Li2TiBr6 in P-31m by HSE06+D3 => volume 26 Å³ per atom